Cs₂RbMg₃H₉ (R3̄m), uniaxial strain ∥ [112̄0]: -3%, transverse dimensions constant / r²SCAN / lowest optical phonon at the zone centre (negative if imaginary): 58.69 cm⁻¹
Mg₅Zn (P6̄2m) / r²SCAN / volume: 20.7 Å³ per atom